Simulation summary

When N(O)-Zn(In) in c-In₂O₃ (charge +3, spin 1/2, on the In site with 6 O at a mean 2.19 Å, about C1 symmetry, nucleus: In with 6 O at 2.12 to 2.31 Å, 3.39 Å from the atom with the most spin) is calculated with DD-PBE0 on HSE06 geometries, the CQ(¹¹⁵In) is 177 MHz and the Voronoi atomic spin population ρ is 0.006 electrons.